monoclinic CsVSe₂(001) surface (space group C2/c), 10.6 Å thick layer by DFT-r2SCAN => ionization potential 3.97 eV
TiS2I2, Cl substituting for S (site 1 of 2) in a sheet, 1 in 12 by r²SCAN+D3(BJ) => total spin magnetic moment of the cell 1 μB, highest spin moment of any atom 0.347 μB
orthorhombic TiPdP (space group Pnma) by SevenNet-l3i5 (machine-learned potential) => cell volume per atom 14.6 Å^3/atom
monoclinic In₃Ga₃S₂Te₄ (space group Cm) by rVV10 => harmonic average of the effective mass of holes over crystal directions 0.536 m_e, shear modulus (VRH average) 11.48 GPa, modulus of elasticity (Hill average) 29.62 GPa, Hill-averaged Poisson ratio 0.290
orthorhombic La₅RuSn₂(010) surface (space group Pbam), 12.5 Å thick layer by r²SCAN+D3(BJ)+SOC (remark: doubtful: it includes the strain energy of another functional's geometry) => surface energy σ 1.03 J m-2
Ni₅GaSe₂, neutral selenium vacancy (VSe) in a sheet, 32-site supercell, all Δμ = 0 relative to the elemental phases by DFT-PBEsol => ΔE_f 2.71 eV
monoclinic PtNi₂(100) surface (space group C2/m), 11.6 Å thick layer by DFT-r2SCAN => surface energy σ 2.16 J m-2
Cd4STe3 (space group Pmm2), Br substituting for S, 1 in 4 by DFT-HSE06 => calculated largest energy gap near the Fermi level 1.241 eV, calculated energy gap between occupied and unoccupied states 0.000 eV